wurtzite ZnO [P63mc], Cu on Zn's site next to a vacancy of Zn, charge -2, spin 1/2, about Cs symmetry, nucleus: Zn with 4 O at 1.88 to 2.01 Å, 3.16 Å from the atom with the most spin, mean of 2 alike
functional: HSE06
⁶⁷Zn quadrupolar coupling constant C<sub>Q</sub>: -16.6 MHz
asymmetry parameter η: 0.29
atomic spin population (Voronoi partitioning): 0.002 electrons
N<sub>s</sub>↑ − N<sub>s</sub>↓ in the atom's PAW sphere: -0.001 electrons
p-orbital spin population in the atom's PAW sphere: -0.001 electrons
N<sub>d</sub>↑ − N<sub>d</sub>↓ in the atom's PAW sphere: 0.002 electrons

InGaZnO<sub>4</sub> (IGZO) [P2/m], Si-vacancy pair (Si<sub>Ga</sub>–V<sub>Ga</sub>), Ga and Zn ordered in rows, charge -1, spin 1/2, about C1 symmetry, nucleus: Zn with 4 O at 1.91 to 2.01 Å, 2.27 Å from the atom with the most spin
functional: PBEsol on HSE06 geometries
remark: this charge is never the stable one
⁶⁷Zn quadrupolar coupling constant C<sub>Q</sub>: -15.7 MHz
atomic spin population (Voronoi partitioning): 0.051 electrons

diamond cubic silicon [Fd-3m], Zn-vacancy complex (Zn<sub>Si</sub>–V<sub>Si</sub>), charge -2, spin 1, about C3v symmetry, nucleus: Zn with 3 Si at 2.38 Å, part of the defect, 3.58 Å from the atom with the most spin
functional: r2SCAN on HSE06 geometries
⁶⁷Zn quadrupolar coupling constant C<sub>Q</sub>: 52.8 MHz
atomic spin population (Voronoi partitioning): 0.013 electrons